DFT results

Formula & Space group & Case & Method & Remark & Formation energy [eV] \\
\hline
Y5ScSb6 & C2/m & neutral Sb interstitial, 36-atom cell, from the pure elements & vdW-DF2 & doubtful: it includes the strain energy of another functional's geometry & 4.82 \\
InAl2N3 & Cc, no. 9 & neutral missing N atom (site 1 of 3), 36-atom supercell, referenced to the pure elements & r2SCAN & - & 3.83 \\